DFT (r2SCAN) run on trigonal Al2PAs (P3m1) finished: lattice parameter a = 3.936 Å, c-axis lattice parameter = 25.89 Å
DFT (PBEsol) run on cubic GaCoFeV (F-43m), Ge_Ga defect, 12.5% Ge substitution finished: mean density of states in a window of roughly ±0.4 eV centred on E_F = 0.855 states/eV per atom, spin polarisation near the Fermi level = 46.38 %, total magnetic moment per cell = 8.73 μB, largest local spin magnetic moment μ_spin = 0.682 μB
WC run on HfZrAg2 (P4mm), (110) surface, 7.3 Å film (remark: doubtful: it includes the strain energy of another functional's geometry) finished: surface energy = 1.9 J m-2
SG4 run on orthorhombic WUC2 (Pnma), (001) face, d_slab = 11.0 Å finished: mean density of states in a window of roughly ±0.2 eV centred on E_F = 1.180 states/eV per atom